rev-vdW-DF2 predicts that GeBi2In2S7 (space group P-3m1) has a V/N of 23.6 Å3/atom. GGA-PBE gives delafossite PrCuO$_2$ (-2% uniaxial strain along [1-100]) a spin polarization P close to the Fermi level of 100 %, a largest local magnetic moment (spin contribution) of 1.898 Bohr magnetons and a uniaxial stress σ (positive in tension) of -2.004 GPa. SevenNet-0 (machine-learned potential) gives MgCdSn$_2$O$_6$ (space group #146) (+1.5% biaxial strain in the (10-10) plane) a V/N of 12.8 Å3/atom. SevenNet-0+D3(BJ) (machine-learned potential) gives GaAl$_2$B$_3$N$_6$ (space group #8) (-1.5% uniaxial strain along [100]) a V/N of 8.2 Å3/atom. HSE gives YIn$_2$N$_3$ (space group #164) (on the lattice of YSc2N3) a calculated minimum vertical band gap of 2.286 eV. MACE-MPA-0+D3(BJ) (machine-learned potential) predicts that Sr$_3$ZrTi$_2$O$_9$ (space group #65) (-1.5% biaxial strain in the (001) plane) has a V/N of 12.6 Å3/atom. GGA-PBEsol predicts that Ba (space group Fm-3m) has a ρ of 3.873 g/cc, a ⟨d$_{NN}$⟩ of 4.367 Å, a length of lattice vector a of 6.176 Å and a ⟨d⟩ from the Ba site to its 12 NNs of 4.367 Å. When Ba (Im-3m) is measured, the density is 3.594 g/cm³ (at STP). GGA-PBEsol gives TiCo$_6$Ge$_6$ (space group #191) (-1.5% biaxial strain in the (0001) plane) a density of states within about 0.4 eV of the Fermi energy of 0.772 states/eV per atom, an E(ε) − E(0) of 7.260 meV/atom and an average in-plane stress (tensile positive) of -5.925 GPa. PBE+D3(BJ) gives WMoSe$_4$ (space group #187) (+2.4% biaxial strain in the (0001) plane) a length of lattice vector a of 3.358 Å, a unit-cell parameter c of 12.64 Å, a ρ of 8.012 g/cc, a ⟨d$_{NN}$⟩ of 2.548 Å, a minimum first-shell coordination distance d$_{min}$ of Se of 2.544 Å and a first-shell Se bond distance (max.) of 2.551 Å. revPBE gives NbTa$_2$ (space group #164) a V/N of 19.1 Å3/atom. PBE+U predicts that CdMnTa2O7 (space group Ima2) has a largest local magnetic moment (spin contribution) of 4.660 Bohr magnetons. CHGNet 0.3.0 (machine-learned potential) predicts that In$_4$AlBN$_6$ (space group #156) (at 12 GPa) has a V/N of 12.6 Å3/atom. SevenNet-l3i5 (machine-learned potential) gives Ru3Rh2 (space group C2/m) (+6.75% shear strain between [001] and [010]) an E(ε) − E(0) of 13.63 meV/atom and a shearing stress (τ) of 4.578 GPa. r²SCAN gives TaMoCSi (space group #160) (+0.8% biaxial strain in the (0001) plane) a density of states within about 0.2 eV of the Fermi energy of 0.774 states/eV per atom, an average band velocity magnitude at E$_F$ of 3.825 10⁵ m/s, an E(ε) − E(0) of 0.888 meV/atom and an average in-plane stress (tensile positive) of 1.380 GPa. rSCAN predicts that L12 TiCo3 (space group Pm-3m) (remark: doubtful) has a density of states within about 0.2 eV of the Fermi energy of 0.800 states/eV per atom, an average band velocity magnitude at E$_F$ of 2.922 10⁵ m/s, a spin polarization P close to the Fermi level of -91.39 % and a largest local magnetic moment (spin contribution) of 1.273 Bohr magnetons. GGA-PBE gives CdBeSSe (space group #156) (remark: without LO-TO splitting) a highest phonon wavenumber at q = 0 (without LO–TO splitting) of 505 1/cm. PBE+U predicts that Tl$_{14}$Fe$_2$O$_9$ (space group #143) has a ΔE$_f$ of -0.83 eV per atom. GGA-PBE predicts that TaNbO4 (space group Cmmm) has a density of states within about 0.2 eV of the Fermi energy of 0.519 states/eV per atom. GW (G0W0 from LDA) predicts that perovskite KMgF$_3$ (+3% biaxial strain in the (001) plane) has a calculated band gap of 11.32 eV. GGA-PBE predicts that GeC$_3$Si$_6$ (space group #8) (+1% biaxial strain in the (001) plane) has a density of states within about 0.2 eV of the Fermi energy of 0.108 states/eV per atom. DFT-LDA predicts that TiWSi2 (space group Pmm2) has a density of states within about 0.2 eV of the Fermi energy of 0.417 states/eV per atom and an average band velocity magnitude at E$_F$ of 5.839 10⁵ m/s. SevenNet-0 (machine-learned potential) predicts that WSiC$_2$ (space group #156) (-3% biaxial strain in the (0001) plane, other dimensions held) has an E(ε) − E(0) of 33.74 meV/atom and an average in-plane stress (tensile positive) of -17.32 GPa. GGA-PBEsol predicts that ScInN$_2$ (space group #166) (-1.2% biaxial strain in the (0001) plane) has a length of lattice vector a of 3.213 Å, a unit-cell parameter c of 15.68 Å, a ρ of 6.676 g/cc, a ⟨d$_{NN}$⟩ of 2.250 Å, a minimum first-shell coordination distance d$_{min}$ of N of 2.231 Å and a first-shell N bond distance (max.) of 2.308 Å. PET-OMAD-S (machine-learned potential) gives AgSi4 (space group Fmmm) a V/N of 17.4 Å3/atom.